Calculated properties

AuCu7Sn8 (P2/m), As substituting for Sn (site 3 of 3), 1 in 16
functional: PBEsol
density of states within about 0.4 eV of the Fermi energy: 0.337 states/eV per atom

alpha-Ta5Si3 (I4/mcm), Sn substituting for Ta (11-fold site), 10% Sn
functional: SCAN
density of states within about 0.4 eV of the Fermi energy: 0.372 states/eV per atom

Bi2Rh3Se2 (#12), P_Se, doped with 25% phosphorus
functional: BLYP
density of states within about 0.4 eV of the Fermi energy: 0.498 states/eV per atom

Cr2Sc2CSi2 (#12)
functional: mBEEF
density of states within about 0.4 eV of the Fermi energy: 0.407 states/eV per atom

Ti6InBi (Amm2)
functional: SCAN
density of states within about 0.4 eV of the Fermi energy: 1.214 states/eV per atom

Sc3CoAu2 (P4/mmm), neutral Sc-on-Co antisite, 24-atom cell
functional: r2SCAN
density of states within about 0.4 eV of the Fermi energy: 0.680 states/eV per atom
degree of spin polarisation around EF: -1.04 %
cell spin magnetic moment: 1.196 μB
largest on-site spin moment: 1.411 μB

NbS (#156), In_Nb, substitution level 1/18
functional: HSEsol
density of states within about 0.4 eV of the Fermi energy: 0.503 states/eV per atom

Zn3Cu2MgO6 (#157)
functional: MVS
density of states within about 0.4 eV of the Fermi energy: 0.404 states/eV per atom
degree of spin polarisation around EF: -92.76 %
largest on-site spin moment: 0.625 μB

AlAgYLa (#99)
functional: TM
density of states within about 0.4 eV of the Fermi energy: 0.740 states/eV per atom

NiAl7 (Fm-3m)
functional: HSE12
remark: doubtful
density of states within about 0.4 eV of the Fermi energy: 0.360 states/eV per atom

TiHf2C3 (#164)
functional: PBEsol
density of states within about 0.4 eV of the Fermi energy: 0.163 states/eV per atom

Ru8GeSi7 (P4/mmm)
functional: PBEsol
density of states within about 0.4 eV of the Fermi energy: 0.170 states/eV per atom